First-principles data

With AMSET without the carriers' screening of phonons (r2SCAN's bands fitted to HSE06's, with spin-orbit coupling), we obtain for GaMg2O6Sb (No. 146) a μn at 900 K from AMSET of 12 cm²/Vs, a maximum n-type power factor at 900 K (AMSET) of 2.3 μW/(cm K²), a thermoelectric power from AMSET for 10¹⁹ electrons/cm³ at 900 K of -283 uV/K, a maximum figure of merit zT under electron doping at 900 K using an assumed lattice thermal conductivity of 0.17, an AMSET electron mobility along the second-best axis at 900 K of 12 cm²/Vs and an inverse electron lifetime due to polar phonons in the impurity-free crystal at 900 K of 364.8 per ps.
Calculations on CaCu2O4 (No. 88) with AMSET without the carriers' screening of phonons (r2SCAN's bands fitted to HSE06's, with spin-orbit coupling) yield a μn at 900 K from AMSET of 3 cm²/Vs, a maximum n-type power factor at 900 K (AMSET) of 7.6 μW/(cm K²), a thermoelectric power from AMSET for 10¹⁹ electrons/cm³ at 900 K of -520 uV/K, a maximum figure of merit zT under electron doping at 900 K using an assumed lattice thermal conductivity of 0.56, an AMSET electron mobility along the second-best axis at 900 K of 4 cm²/Vs and an inverse electron lifetime due to polar phonons in the impurity-free crystal at 900 K of 198.9 per ps.
Calculations on SrCaP2 (P-62m) with AMSET without the carriers' screening of phonons (r2SCAN's bands fitted to HSE06's, with spin-orbit coupling) yield a μn at 900 K from AMSET of 11 cm²/Vs, a maximum n-type power factor at 900 K (AMSET) of 22.7 μW/(cm K²), a thermoelectric power from AMSET for 10¹⁹ electrons/cm³ at 900 K of -477 uV/K, a maximum figure of merit zT under electron doping at 900 K using an assumed lattice thermal conductivity of 0.99, an AMSET electron mobility along the second-best axis at 900 K of 2 cm²/Vs and an inverse electron lifetime due to polar phonons in the impurity-free crystal at 900 K of 251.5 per ps.
With AMSET without the carriers' screening of phonons (r2SCAN's bands fitted to HSE06's, with spin-orbit coupling), we obtain for zircon-type scandium vanadate (No. 141) a μn at 900 K from AMSET of 3 cm²/Vs, a maximum n-type power factor at 900 K (AMSET) of 2.9 μW/(cm K²), a thermoelectric power from AMSET for 10¹⁹ electrons/cm³ at 900 K of -424 uV/K, a maximum figure of merit zT under electron doping at 900 K using an assumed lattice thermal conductivity of 0.21, an AMSET electron mobility along the second-best axis at 900 K of 2 cm²/Vs and an inverse electron lifetime due to polar phonons in the impurity-free crystal at 900 K of 561.3 per ps.
Calculations on ordered Sn0.875Ge0.125O2 (No. 71) with AMSET without the carriers' screening of phonons (r2SCAN's bands fitted to HSE06's, with spin-orbit coupling) yield a μn at 900 K from AMSET of 26 cm²/Vs, a maximum n-type power factor at 900 K (AMSET) of 2.8 μW/(cm K²), a thermoelectric power from AMSET for 10¹⁹ electrons/cm³ at 900 K of -239 uV/K, a maximum figure of merit zT under electron doping at 900 K using an assumed lattice thermal conductivity of 0.20, an AMSET electron mobility along the second-best axis at 900 K of 23 cm²/Vs and an inverse electron lifetime due to polar phonons in the impurity-free crystal at 900 K of 268.1 per ps.
With AMSET without the carriers' screening of phonons (r2SCAN's bands fitted to HSE06's, with spin-orbit coupling), we obtain for warwickite BGaMgO4 a μn at 900 K from AMSET of 8 cm²/Vs, a maximum n-type power factor at 900 K (AMSET) of 2.0 μW/(cm K²), a thermoelectric power from AMSET for 10¹⁹ electrons/cm³ at 900 K of -306 uV/K, a maximum figure of merit zT under electron doping at 900 K using an assumed lattice thermal conductivity of 0.15, an AMSET electron mobility along the second-best axis at 900 K of 7 cm²/Vs and an inverse electron lifetime due to polar phonons in the impurity-free crystal at 900 K of 500.7 per ps.
With AMSET without the carriers' screening of phonons (r2SCAN's bands fitted to HSE06's, with spin-orbit coupling), we obtain for zinc-blende cadmium sulfide (No. 216) a μn at 900 K from AMSET of 49 cm²/Vs, a maximum n-type power factor at 900 K (AMSET) of 4.0 μW/(cm K²), a thermoelectric power from AMSET for 10¹⁹ electrons/cm³ at 900 K of -224 uV/K, a maximum figure of merit zT under electron doping at 900 K using an assumed lattice thermal conductivity of 0.29, an AMSET electron mobility along the second-best axis at 900 K of 49 cm²/Vs and an inverse electron lifetime due to polar phonons in the impurity-free crystal at 900 K of 169.8 per ps.
Calculations on AgLa3Se7Sn (No. 173) with AMSET without the carriers' screening of phonons (r2SCAN's bands fitted to HSE06's, with spin-orbit coupling) yield a μn at 900 K from AMSET of 3 cm²/Vs, a maximum n-type power factor at 900 K (AMSET) of 3.8 μW/(cm K²), a thermoelectric power from AMSET for 10¹⁹ electrons/cm³ at 900 K of -481 uV/K, a maximum figure of merit zT under electron doping at 900 K using an assumed lattice thermal conductivity of 0.30, an AMSET electron mobility along the second-best axis at 900 K of 1 cm²/Vs and an inverse electron lifetime due to polar phonons in the impurity-free crystal at 900 K of 462.6 per ps.
Calculations on chalcopyrite copper aluminum disulfide with AMSET without the carriers' screening of phonons (r2SCAN's bands fitted to HSE06's, with spin-orbit coupling) yield a μn at 900 K from AMSET of 36 cm²/Vs, a maximum n-type power factor at 900 K (AMSET) of 28.4 μW/(cm K²), a thermoelectric power from AMSET for 10¹⁹ electrons/cm³ at 900 K of -425 uV/K, a maximum figure of merit zT under electron doping at 900 K using an assumed lattice thermal conductivity of 1.19, an AMSET electron mobility along the second-best axis at 900 K of 36 cm²/Vs and an inverse electron lifetime due to polar phonons in the impurity-free crystal at 900 K of 108.7 per ps.
With AMSET, without screening, in r2SCAN with spin-orbit coupling, we obtain for As2Mg2Zn (No. 156) (temperature: 900, carriers: electrons, doping: 19) a μn at 900 K from AMSET of 38 cm²/Vs, a thermoelectric power from AMSET for 10¹⁹ electrons/cm³ at 900 K of -407 uV/K and a maximum n-type power factor at 900 K (AMSET) of 29.6 μW/(cm K²).
Calculations on TlIn5S7 (P21/m) with AMSET without the carriers' screening of phonons (r2SCAN's bands fitted to HSE06's, with spin-orbit coupling) yield a μn at 900 K from AMSET of 9 cm²/Vs, a maximum n-type power factor at 900 K (AMSET) of 8.2 μW/(cm K²), a thermoelectric power from AMSET for 10¹⁹ electrons/cm³ at 900 K of -413 uV/K, a maximum figure of merit zT under electron doping at 900 K using an assumed lattice thermal conductivity of 0.52, an AMSET electron mobility along the second-best axis at 900 K of 8 cm²/Vs and an inverse electron lifetime due to polar phonons in the impurity-free crystal at 900 K of 371.5 per ps.
With AMSET without the carriers' screening of phonons (r2SCAN's bands fitted to HSE06's, with spin-orbit coupling), we obtain for CdZn4Se5 (I-4m2) a μn at 900 K from AMSET of 88 cm²/Vs, a maximum n-type power factor at 900 K (AMSET) of 4.9 μW/(cm K²), a thermoelectric power from AMSET for 10¹⁹ electrons/cm³ at 900 K of -197 uV/K, a maximum figure of merit zT under electron doping at 900 K using an assumed lattice thermal conductivity of 0.34, an AMSET electron mobility along the second-best axis at 900 K of 90 cm²/Vs and an inverse electron lifetime due to polar phonons in the impurity-free crystal at 900 K of 122.3 per ps.
Calculations on AlCdCuS3 (No. 8) with AMSET without the carriers' screening of phonons (r2SCAN's bands fitted to HSE06's, with spin-orbit coupling) yield a μn at 900 K from AMSET of 44 cm²/Vs, a maximum n-type power factor at 900 K (AMSET) of 5.1 μW/(cm K²), a thermoelectric power from AMSET for 10¹⁹ electrons/cm³ at 900 K of -256 uV/K, a maximum figure of merit zT under electron doping at 900 K using an assumed lattice thermal conductivity of 0.36, an AMSET electron mobility along the second-best axis at 900 K of 43 cm²/Vs and an inverse electron lifetime due to polar phonons in the impurity-free crystal at 900 K of 145.1 per ps.
Calculations on AlS6Y3 (No. 36) with AMSET without the carriers' screening of phonons (r2SCAN's bands fitted to HSE06's, with spin-orbit coupling) yield a μn at 900 K from AMSET of 3 cm²/Vs, a maximum n-type power factor at 900 K (AMSET) of 4.7 μW/(cm K²), a thermoelectric power from AMSET for 10¹⁹ electrons/cm³ at 900 K of -485 uV/K, a maximum figure of merit zT under electron doping at 900 K using an assumed lattice thermal conductivity of 0.36, an AMSET electron mobility along the second-best axis at 900 K of 1 cm²/Vs and an inverse electron lifetime due to polar phonons in the impurity-free crystal at 900 K of 534.1 per ps.
Calculations on CdMg2Se3 (No. 9) with AMSET without the carriers' screening of phonons (r2SCAN's bands fitted to HSE06's, with spin-orbit coupling) yield a μn at 900 K from AMSET of 39 cm²/Vs, a maximum n-type power factor at 900 K (AMSET) of 3.8 μW/(cm K²), a thermoelectric power from AMSET for 10¹⁹ electrons/cm³ at 900 K of -237 uV/K, a maximum figure of merit zT under electron doping at 900 K using an assumed lattice thermal conductivity of 0.27, an AMSET electron mobility along the second-best axis at 900 K of 38 cm²/Vs and an inverse electron lifetime due to polar phonons in the impurity-free crystal at 900 K of 199.8 per ps.
With AMSET without the carriers' screening of phonons (r2SCAN's bands fitted to HSE06's, with spin-orbit coupling), we obtain for lanthanum indate (LaInO3) (No. 185) a μn at 900 K from AMSET of 9 cm²/Vs, a maximum n-type power factor at 900 K (AMSET) of 2.4 μW/(cm K²), a thermoelectric power from AMSET for 10¹⁹ electrons/cm³ at 900 K of -311 uV/K, a maximum figure of merit zT under electron doping at 900 K using an assumed lattice thermal conductivity of 0.18, an AMSET electron mobility along the second-best axis at 900 K of 9 cm²/Vs and an inverse electron lifetime due to polar phonons in the impurity-free crystal at 900 K of 441.3 per ps.
Calculations on Ba5OS4 (No. 79) with AMSET without the carriers' screening of phonons (r2SCAN's bands fitted to HSE06's, with spin-orbit coupling) yield a μn at 900 K from AMSET of 3 cm²/Vs, a maximum n-type power factor at 900 K (AMSET) of 5.0 μW/(cm K²), a thermoelectric power from AMSET for 10¹⁹ electrons/cm³ at 900 K of -449 uV/K, a maximum figure of merit zT under electron doping at 900 K using an assumed lattice thermal conductivity of 0.32, an AMSET electron mobility along the second-best axis at 900 K of 3 cm²/Vs and an inverse electron lifetime due to polar phonons in the impurity-free crystal at 900 K of 903.4 per ps.
With AMSET without the carriers' screening of phonons (r2SCAN's bands fitted to HSE06's, with spin-orbit coupling), we obtain for ordered Mg0.5Zn0.5Se (No. 115) a μn at 900 K from AMSET of 54 cm²/Vs, a maximum n-type power factor at 900 K (AMSET) of 4.3 μW/(cm K²), a thermoelectric power from AMSET for 10¹⁹ electrons/cm³ at 900 K of -224 uV/K, a maximum figure of merit zT under electron doping at 900 K using an assumed lattice thermal conductivity of 0.30, an AMSET electron mobility along the second-best axis at 900 K of 55 cm²/Vs and an inverse electron lifetime due to polar phonons in the impurity-free crystal at 900 K of 158.1 per ps.
With AMSET without the carriers' screening of phonons (r2SCAN's bands fitted to HSE06's, with spin-orbit coupling), we obtain for AlLa3Te6 (No. 36) a μn at 900 K from AMSET of 6 cm²/Vs, a maximum n-type power factor at 900 K (AMSET) of 4.9 μW/(cm K²), a thermoelectric power from AMSET for 10¹⁹ electrons/cm³ at 900 K of -422 uV/K, a maximum figure of merit zT under electron doping at 900 K using an assumed lattice thermal conductivity of 0.38, an AMSET electron mobility along the second-best axis at 900 K of 3 cm²/Vs and an inverse electron lifetime due to polar phonons in the impurity-free crystal at 900 K of 330.5 per ps.
Calculations on chalcopyrite zinc germanium phosphide with AMSET without the carriers' screening of phonons (r2SCAN's bands fitted to HSE06's, with spin-orbit coupling) yield a μn at 900 K from AMSET of 97 cm²/Vs, a maximum n-type power factor at 900 K (AMSET) of 82.8 μW/(cm K²), a thermoelectric power from AMSET for 10¹⁹ electrons/cm³ at 900 K of -459 uV/K, a maximum figure of merit zT under electron doping at 900 K using an assumed lattice thermal conductivity of 2.35, an AMSET electron mobility along the second-best axis at 900 K of 84 cm²/Vs and an inverse electron lifetime due to polar phonons in the impurity-free crystal at 900 K of 36.7 per ps.
Calculations on Zn2TeS (R3m) with AMSET without the carriers' screening of phonons (r2SCAN's bands fitted to HSE06's, with spin-orbit coupling) yield a μn at 900 K from AMSET of 57 cm²/Vs, a maximum n-type power factor at 900 K (AMSET) of 5.4 μW/(cm K²), a thermoelectric power from AMSET for 10¹⁹ electrons/cm³ at 900 K of -238 uV/K, a maximum figure of merit zT under electron doping at 900 K using an assumed lattice thermal conductivity of 0.37, an AMSET electron mobility along the second-best axis at 900 K of 58 cm²/Vs and an inverse electron lifetime due to polar phonons in the impurity-free crystal at 900 K of 128.8 per ps.
With AMSET without the carriers' screening of phonons (r2SCAN's bands fitted to HSE06's, with spin-orbit coupling), we obtain for ordered ZnTe0.25Se0.75 (No. 160) a μn at 900 K from AMSET of 97 cm²/Vs, a thermoelectric power from AMSET for 10¹⁹ electrons/cm³ at 900 K of -202 uV/K, an AMSET electron mobility along the second-best axis at 900 K of 100 cm²/Vs, an inverse electron lifetime due to polar phonons in the impurity-free crystal at 900 K of 104.8 per ps, a polar optical phonon (POP) fraction of intrinsic electron scattering at 900 K of 95 % and an AMSET n-type PF_best/PF_worst at 900 K and the optimal doping for the best axis of 1.1.
With AMSET without the carriers' screening of phonons (r2SCAN's bands fitted to HSE06's, with spin-orbit coupling), we obtain for In6O12Te (No. 148) a μn at 900 K from AMSET of 21 cm²/Vs, a maximum n-type power factor at 900 K (AMSET) of 2.5 μW/(cm K²), a thermoelectric power from AMSET for 10¹⁹ electrons/cm³ at 900 K of -243 uV/K, a maximum figure of merit zT under electron doping at 900 K using an assumed lattice thermal conductivity of 0.18, an AMSET electron mobility along the second-best axis at 900 K of 21 cm²/Vs and an inverse electron lifetime due to polar phonons in the impurity-free crystal at 900 K of 335.2 per ps.
With AMSET without the carriers' screening of phonons (r2SCAN's bands fitted to HSE06's, with spin-orbit coupling), we obtain for AsGaSZn (No. 160) a μn at 900 K from AMSET of 123 cm²/Vs, a maximum n-type power factor at 900 K (AMSET) of 11.0 μW/(cm K²), a thermoelectric power from AMSET for 10¹⁹ electrons/cm³ at 900 K of -216 uV/K, a maximum figure of merit zT under electron doping at 900 K using an assumed lattice thermal conductivity of 0.48, an AMSET electron mobility along the second-best axis at 900 K of 123 cm²/Vs and an inverse electron lifetime due to polar phonons in the impurity-free crystal at 900 K of 73.3 per ps.